Relaxed structures from a DFT study of the aqueous cleavage of the Ge-H bond of Ge(GeH3)3-H (a cluster model of germanium) by acid hydrolysis with H3O⁺; 3 further explicit waters

They can include metastable forms and fragments. Learned potentials proposed many of the starting structures.

The reactants' complex (4 Ge, 19 H and 4 O atoms, charge +1, singlet), relaxed in B3LYP-D4 in a continuum of water:
27
pbc="F F F"
Ge -0.017 -2.331 0.869
Ge 0.473 0.025 1.262
Ge 0.866 0.352 3.649
Ge 2.427 0.791 0.021
H -0.753 0.879 0.861
O -1.563 0.507 -2.38
O 0.422 -1.039 -2.911
O -2.987 -0.599 -0.532
O -0.552 2.708 -1.498
H 1.141 -3.201 1.404
H -0.204 -2.671 -0.626
H -1.311 -2.745 1.602
H 2.088 -0.472 4.108
H 1.142 1.837 3.967
H -0.355 -0.099 4.48
H 2.191 0.81 -1.505
H 3.627 -0.135 0.307
H 2.81 2.224 0.45
H -2.118 0.064 -1.644
H -0.77 -0.109 -2.592
H -1.187 1.386 -2.017
H 1.237 -0.549 -2.708
H 0.401 -1.756 -2.254
H -2.909 -1.566 -0.57
H -2.606 -0.356 0.329
H -1.175 3.453 -1.511
H -0.315 2.592 -0.563

The products' complex (4 Ge, 19 H and 4 O atoms, charge +1, singlet), relaxed in B3LYP-D4 in a continuum of water:
27
pbc="F F F"
Ge 3.27 0.018 0.617
Ge 0.894 0.307 1.097
Ge -0.457 -1.732 1.054
Ge 0.277 1.901 2.843
H 1.693 -2.766 -2.842
O -0.092 -0.226 -2.532
O -2.729 -0.393 -1.687
O 0.31 1.279 -0.489
O -2.17 1.925 -0.282
H 3.43 -0.783 -0.688
H 3.944 1.395 0.47
H 3.911 -0.755 1.783
H -0.141 -2.558 -0.206
H -0.127 -2.562 2.309
H -1.952 -1.362 1.065
H 0.671 1.308 4.207
H 1.012 3.236 2.622
H -1.246 2.132 2.798
H -1.039 -0.418 -2.331
H 0.258 0.677 -1.317
H 0.366 -1.081 -2.482
H -2.885 -1.136 -1.08
H -3.455 -0.432 -2.33
H -0.651 1.618 -0.373
H 1.879 -2.559 -2.133
H -2.524 1.124 -0.737
H -2.446 1.843 0.645

The reactants' complex (4 Ge, 19 H and 4 O atoms, charge +1, singlet), relaxed in B3LYP-D4 in a continuum of water:
27
pbc="F F F"
Ge -0.035 -2.312 0.87
Ge 0.459 0.038 1.29
Ge 0.872 0.34 3.677
Ge 2.406 0.813 0.045
H -0.77 0.899 0.908
O -1.536 0.499 -2.407
O 0.446 -1.056 -2.934
O -2.984 -0.581 -0.563
O -0.534 2.694 -1.505
H 1.162 -3.183 1.307
H -0.318 -2.611 -0.618
H -1.274 -2.756 1.676
H 2.1 -0.485 4.115
H 1.147 1.823 4.009
H -0.34 -0.123 4.514
H 2.187 0.785 -1.483
H 3.623 -0.079 0.367
H 2.756 2.265 0.437
H -2.1 0.061 -1.675
H -0.745 -0.121 -2.614
H -1.158 1.376 -2.04
H 1.257 -0.603 -2.646
H 0.374 -1.824 -2.34
H -2.907 -1.55 -0.585
H -2.609 -0.325 0.296
H -1.155 3.44 -1.536
H -0.325 2.577 -0.563
